Calculated properties

SrHOCl (P63mc), (11-20) surface, 10.3 Å film by HSE → calculated bandgap 5.76 eV
MgY$_3$Ir$_3$Zn$_2$ (Amm2), (010)-oriented surface, 12.2 Å slab by SG4 → calculated bandgap 0.00 eV
MgLa2 (P4/mmm) by HSE → calculated bandgap 0.00 eV
Ti6SnSb2, (10-10) film, about 12 Å thick (on the ordered crystal's own axes) by SG4 → calculated bandgap 0.00 eV
TaPt2 (I4/mmm), (110) surface, 11.9 Å film by HSE → calculated bandgap 0.00 eV
Rh$_4$InSe$_8$ (F$\bar{4}$3m), (001)-oriented surface, 5.3 Å slab by GGA-PBEsol → calculated bandgap 0.00 eV
thallium nickelate (TlNiO$_3$) (Pnma) by PBEsol+DMFT → calculated bandgap 0.00 eV
MnAl (I41/amd), (101) surface, 13.2 Å film by MS1 → calculated bandgap 0.00 eV
Ruddlesden-Popper Ba$_2$ZrO$_4$, (100)-oriented surface, 6.3 Å slab by HSE → calculated bandgap 3.31 eV
YAu$_4$Zn$_3$ (R$\bar{3}$m), (10$\bar{1}$0)-oriented surface, 6.4 Å slab by LDA → calculated bandgap 0.00 eV
CaCuAs (I4$_1$md) by r2SCAN-L → calculated bandgap 0.00 eV
KBaSb (P63/mmc), (11-20) surface, 11.9 Å film by HSE → calculated bandgap 0.63 eV